Simulation summary

Task: estimate the HSE result for Sc5Pd4Si6 in Immm.
Answer: density of states within about 0.4 eV of the Fermi level 0.214 states/eV per atom

Q: What does GGA-PBEsol give for substitutional lutetium on the lanthanum site (LuLa) in triclinic LaAu3As2 in #2 (substitution level 1/4)?
A: The density of states within about 0.4 eV of the Fermi level is 0.222 states/eV per atom.

Q: What does r²SCAN give for substitutional silver on the palladium site (AgPd) in hexagonal Nb2Mn3Pd in #194 (substitution level 1/6) (remark: doubtful: the average over energy may be far from the value at the Fermi level itself, and can even change the other way)?
A: The density of states within about 0.4 eV of the Fermi level is 0.875 states/eV per atom.

Q: What does r²SCAN+SOC give for substitutional oxygen on the nitrogen site (O(N)) in trigonal V4In2CN in #164 (substitution level 1/4)?
A: The density of states within about 0.4 eV of the Fermi level is 0.775 states/eV per atom.